First-principles data

transition-state theory on optB88-vdW//r2SCAN+rVV10 (no better than guessing on published processes) run on bare W(110) versus amorphous Si3N4 with 4.3 NH2 and 4.3 NH per nm², initial uptake of dimethylbis(methylcyclopentadienyl)hafnium after the inhibitor aniline (100 Pa; a full layer wherever it stays), precursor gas at 10 Pa (remark: r2SCAN+rVV10 missed its lab check on sticking probabilities; first steps on ideal surfaces, not a film's selectivity; one patch of a glass that a learned potential made; the slab has a lower form; this approach missed its lab check on selectivity; uptake on W(110) is rough) finished: log10 of the uptake rate on W(110) over that on Si3N4 (150 °C) = 4.6, log10 of the uptake rate on W(110) over that on Si3N4 (250 °C) = 3.7, log10 of the uptake rate on W(110) over that on Si3N4 (350 °C) = 3.1